Li3CuS2 in Ibam was studied in r²SCAN, where its m_e* equals 0.39 m_0. Within r²SCAN, K2Ti(BO3)2 in R-3m is found to have a m_e* of 1.74 m_0. Within r²SCAN, CaMn2As2 in P-3m1 is found to have a m_e* of 1.02 m_0. Cu2BeSiSe4 in I-4 was studied in r²SCAN, where its m_e* equals 0.30 m_0. Within r²SCAN, scheelite-type CaMoO4 in I41/a is found to have a m_e* of 3.02 m_0. Li4Zn3O5 in C2 was studied in r²SCAN, where its m_e* equals 0.43 m_0. Within r²SCAN, chalcopyrite copper aluminum diselenide is found to have a m_e* of 0.16 m_0. Within r²SCAN, CrSeBr in P42/mmc is found to have a m_e* of 0.14 m_0. Within r²SCAN+rVV10, AuCrSeS in R3m is found to have a m_e* of 0.64 m_0. Within r²SCAN, InGaTe2 in Pm is found to have a m_e* of 0.29 m_0. Within r²SCAN, BaCrSe2 in Cmcm is found to have a m_e* of 0.75 m_0. Cd5Te4Cl2 in C2 was studied in r²SCAN+rVV10, where its m_e* equals 0.13 m_0. Within r²SCAN, CsNbB2O6 in Pmn21 is found to have a m_e* of 1.09 m_0. Within r²SCAN, Sr2ScTaO6 in I4/m is found to have a m_e* of 0.74 m_0. Ag2PbGeS4 in Ama2 was studied in r²SCAN, where its m_e* equals 0.59 m_0. Within r²SCAN+rVV10, without spin-orbit coupling, CaMgNiH4 in P213 is found to have a m_e* of 2.56 m_0. AuAlSe2 in Ibam was studied in r²SCAN+D4, where its m_e* equals 0.34 m_0. LaBi2TaO7 in Imma was studied in r²SCAN, where its m_e* equals 0.75 m_0. Within r²SCAN, CsZn4P3 in P4/mmm is found to have a m_e* of 0.25 m_0. barium bismuth niobate in I4/mmm was studied in r²SCAN, where its m_e* equals 0.47 m_0. Within r²SCAN, La2ZnSnO6 in R-3 is found to have a m_e* of 0.56 m_0. WMoTe4 in P-6m2 was studied in r²SCAN, where its m_e* equals 0.59 m_0. BaYAgSe3 in Cmcm was studied in r²SCAN+rVV10, where its m_e* equals 0.68 m_0. Within r²SCAN, lead titanate in R3m is found to have a m_e* of 2.18 m_0. BaO in P63/mmc was studied in r²SCAN, where its m_e* equals 0.43 m_0. When BaO (phase not stated) is measured, the electron mass is 0.86 m_e (500 to 700 K, polaron, Hall mobility). PbGeTeO6 in P312 was studied in r²SCAN, where its m_e* equals 0.45 m_0. BaSrS2 in R-3m was studied in r²SCAN, where its m_e* equals 0.44 m_0. Within r²SCAN+rVV10, ZrGeTe3Se in Pmn21 is found to have a m_e* of 0.70 m_0. Within r²SCAN, CaIn2P2 in R-3m is found to have a m_e* of 0.28 m_0. CuAu2TaSe4 in P-42m was studied in GGA-PBE, where its m_e* equals 0.26 m_0. RbSn2IBr4 in I4/mcm was studied in r²SCAN+rVV10, where its m_e* equals 0.27 m_0. YCuSe2 in P3m1 was studied in r²SCAN, where its m_e* equals 0.80 m_0.